Simulation summary

When a free-standing (-101) film of 8 cation layers cut from monoclinic (P21/c) HfO2 (with 5 H2O taken up on each face per 35 Å² cell) is calculated with r2SCAN+rVV10 (remark: not checked against measurements), the mean Bader charge of the cations in cation layer 1, counted inward from the surface and averaged over the two faces is 2.65 e, the mean Bader charge of the cations in cation layer 2, counted inward from the surface and averaged over the two faces is 2.65 e, the mean Bader charge of the cations in cation layer 3, counted inward from the surface and averaged over the two faces is 2.65 e and the mean Bader charge of the cations in cation layer 4, counted inward from the surface and averaged over the two faces is 2.65 e.